## rhombohedral ordered Zr<sub>0.2</sub>Ti<sub>0.8</sub>N (R-3m, rhombohedral), +2% [0001] uniaxial strain, lateral dimensions fixed
DFT (PBEsol) results
mean NN distance: 2.139 Å
shortest bond length from Ti to its first coordination sphere: 2.117 Å
longest center-to-vertex distance in the Ti coordination polyhedron: 2.139 Å

## rhombohedral CuZn (R-3m, rhombohedral), +2.25% (0001) biaxial strain, out-of-plane dimension fixed
DFT (PBEsol) results
mean NN distance: 2.591 Å
shortest bond length from Zn to its first coordination sphere: 2.591 Å
longest center-to-vertex distance in the Zn coordination polyhedron: 2.679 Å

## α-quartz GeO<sub>2</sub> (P3<sub>2</sub>21, trigonal), +1.5% (11-20) biaxial strain, out-of-plane dimension fixed
DFT (PBE) results
mean NN distance: 1.768 Å
shortest bond length from Ge to its first coordination sphere: 1.768 Å
longest center-to-vertex distance in the Ge coordination polyhedron: 1.773 Å

## trigonal TaV2MoCN3 (P3m1), under biaxial strain of +2.4% in the (0001) plane, other dimensions fixed
DFT (PBE) results
mean NN distance: 2.152 Å
shortest bond length from Mo to its first coordination sphere: 2.193 Å
longest center-to-vertex distance in the Mo coordination polyhedron: 2.229 Å

## orthorhombic AuIn<sub>8</sub>Sb (C222, orthorhombic), in the unit cell of AuSn<sub>8</sub>Sb
DFT (r2SCAN) results
mean NN distance: 2.920 Å
⟨d⟩ from the In site to its 6 NNs: 3.130 Å

## tetragonal ordered Ba<sub>0.5</sub>Ca<sub>0.5</sub>RuO<sub>3</sub> (P4/mmm, tetragonal), in the unit cell of BaPbRu<sub>2</sub>O<sub>6</sub>
DFT (PBE) results
mean NN distance: 2.154 Å
⟨d⟩ from the Ca site to its 12 NNs: 2.776 Å

## rhombohedral SrHfC<sub>3</sub>N<sub>6</sub> (R3, rhombohedral), applied [0001]–[1-100] shear of +1.5%
DFT (PBEsol) results
mean NN distance: 1.435 Å
shortest bond length from N to its first coordination sphere: 1.226 Å
longest center-to-vertex distance in the N coordination polyhedron: 1.232 Å

## rhombohedral ordered CdS<sub>0.5</sub>Se<sub>0.5</sub> (R-3m, rhombohedral), +1.6% (0001) biaxial strain, out-of-plane dimension fixed
DFT (PBE) results
mean NN distance: 2.825 Å
shortest bond length from Se to its first coordination sphere: 2.878 Å
longest center-to-vertex distance in the Se coordination polyhedron: 2.878 Å

## monoclinic ordered W<sub>0.5</sub>Mo<sub>0.5</sub>SSe (Pm, monoclinic), +3% (001) biaxial strain, out-of-plane dimension fixed
PBE+D3(BJ) results
mean NN distance: 2.467 Å
shortest bond length from Mo to its first coordination sphere: 2.416 Å
longest center-to-vertex distance in the Mo coordination polyhedron: 2.547 Å

## cubic BaSrInTaO<sub>6</sub> (F-43m, cubic), in the unit cell of BaSrDyTaO<sub>6</sub>
DFT (PBE) results
mean NN distance: 2.239 Å
⟨d⟩ from the In site to its 6 NNs: 2.221 Å

## orthorhombic WMoIrPt (Pmm2, orthorhombic), +2% [001] uniaxial strain, lateral dimensions fixed
DFT (r2SCAN) results
mean NN distance: 2.747 Å
shortest bond length from Mo to its first coordination sphere: 2.741 Å
longest center-to-vertex distance in the Mo coordination polyhedron: 2.851 Å

## trigonal YScInN<sub>3</sub> (P3m1, trigonal), applied [11-20]–[1-100] shear of +4.5%
DFT (PBE) results
mean NN distance: 2.303 Å
shortest bond length from Y to its first coordination sphere: 2.374 Å
longest center-to-vertex distance in the Y coordination polyhedron: 2.407 Å

## orthorhombic PtNi<sub>5</sub> (Cmmm, orthorhombic), +2% [001] uniaxial strain, lateral dimensions fixed
DFT (PBE) results
mean NN distance: 2.518 Å
shortest bond length from Ni to its first coordination sphere: 2.482 Å
longest center-to-vertex distance in the Ni coordination polyhedron: 2.611 Å

## orthorhombic ZrTaGe2 (Pmm2, orthorhombic), in the ZrTaSi2 lattice
DFT (PBE) results
mean NN distance: 2.668 Å
⟨d⟩ from the Ge site to its 12 NNs: 2.916 Å

## tetragonal BaTe<sub>3</sub> (P-42<sub>1</sub>m, tetragonal), +2.4% [100] uniaxial strain, lateral dimensions fixed
DFT (PBEsol) results
mean NN distance: 3.149 Å

## rock salt ScN (Fm-3m, cubic), +1.5% [001] uniaxial strain, lateral dimensions fixed
DFT (PBEsol) results
mean NN distance: 2.236 Å
shortest bond length from Sc to its first coordination sphere: 2.236 Å
longest center-to-vertex distance in the Sc coordination polyhedron: 2.270 Å